CuS2 (Pnnm) / DFT-r2SCAN / formation energy: -0.19 eV atom⁻¹